| crystal | space group | system | method | remark | result |
|---|---|---|---|---|---|
| cubic BAs | F-43m | La on B's site, neutral, La relaxed off the site, 1e20 defects/cm³ | r2SCAN + T-matrix and Boltzmann transport | this method missed its lab check; rough, as an atom is too loosely held to be harmonic; its structure depends on the supercell's size | phonon heat conductivity at a temperature of 200 K 87.8 W/m-K; phonon heat conductivity at a temperature of 400 K 65.4 W/m-K; phonon heat conductivity at a temperature of 600 K 56.0 W/m-K |
| reaction 2 Ru(acac)2(CO)2(g) + 8 H2(g) + 3 SiH4(g) → Ru2Si3(s) + 10 C2H4(g) + 4 CO(g) + 8 H2O(g) | - | acac: acetylacetonate | r2SCAN+rVV10//rev-vdW-DF2 | this method missed its lab check, putting depositions too far uphill | reaction energy without zero-point or thermal corrections 2.36 eV; free energy of reaction, ΔG$_r$, at 200 °C and a partial pressure of 1 bar for each gas -4.08 eV; free energy of reaction, ΔG$_r$, at 300 °C and a partial pressure of 1 bar for each gas -5.67 eV; free energy of reaction, ΔG$_r$, at 400 °C and a partial pressure of 1 bar for each gas -7.21 eV |
| the aqueous cleavage of the Ge-Ge bond of GeH(OH)2-GeH3 (a cluster model of germanium) by water | - | 3 further explicit waters, in pure water, direct path with no adduct | ωB97M-V/SMD//B3LYP-D4 | this method missed its lab check; ωB97M-V's barriers for Ge and SiGe are far above those from measured etch rates | Δ‡G at 25 °C (greatest increase from the reactants or any preceding local minimum) 147.6 kJ mol⁻¹; log10(k$_{Eyring}$/s⁻¹) per bond at 25 °C in pure water -13.1 |
| titanium(III) nitride | Fm$\bar{3}$m | (3 $\bar{1}$ 1) face, unreconstructed stepped surface with (100) terraces, edge termination ranked second in stability by PBEsol at midpoint chemical potentials, minimum coordination number 3 (on Ti), N-deficient by 0.5 atoms per period vs. bulk and terraces | RPBE on rescaled PBEsol geometries | not checked against measurements | work function Φ 3.22 eV |
| wurtzite AlN with Ca on 25% of the cation sites and Si on 25% of the cation sites | - | stress-free, one quasi-random Al24Ca12Si12N48 cell | LDA | - | piezoelectrically stiffened longitudinal sound velocity along the c axis 9.25 km/s |
| indium gallium zinc oxide | P2/m | H–vacancy complex (H$_{\mathrm{i}}$–V$_{\mathrm{O}}$), cation-ordered phase, lowest-total-energy configuration at each defect charge | HSE06 | not checked against measurements | ΔE^f (q = +1, E$_F$ = E$_v$, hydrostatic, ΔV/V$_0$ = -1.5%) 4 meV; ΔE^f (q = +1, E$_F$ = E$_v$, hydrostatic, ΔV/V$_0$ = +1.5%) -9 meV; change in defect formation energy at -2% biaxial strain in the (001) plane for charge state +1, with the Fermi level at the VBM -159 meV; change in defect formation energy at +2% biaxial strain in the (001) plane for charge state +1, with the Fermi level at the VBM 122 meV; ΔE^f (q = +1, E$_F$ = E$_v$, σ ∥ [100], ε = -1%) -8 meV; ΔE^f (q = +1, E$_F$ = E$_v$, σ ∥ [100], ε = +1%) 5 meV |
| gas-phase reaction SnMe3Cl → SnMe2Cl + Me | - | - | a collision-limit estimate on r2SCAN-D4//PBE0-D3(BJ) | not checked against measurements | log10 of an upper bound on the high-pressure rate constant in s⁻¹ at 200 °C -10.2; log10 of an upper bound on the high-pressure rate constant in s⁻¹ at 300 °C -5.1; log10 of an upper bound on the high-pressure rate constant in s⁻¹ at 400 °C -1.6 |
| a-InGaZnO (In:Ga:Zn = 2:1:2) | - | Zn atom (bonded to 4 O; to 5 O without the defect; 3.85 Å from the defect) at an O vacancy holding one H (charge -1; as H on metal; the missing O was bonded to 2 In and 2 Zn; nearest metals In at 2.2 Å, In at 2.2 Å, Zn at 2.5 Å, Zn at 2.9 Å and Zn at 3.0 Å) | LAK on r2SCAN geometries | such values missed their lab check; a learned potential made the glass; it may ionize in a larger cell; metals trap two of the electrons, and in HSE06 such forms are almost never as stable as charge +1; includes a lasting rearrangement of the glass | ⁶⁷Zn C_Q 33.6 MHz |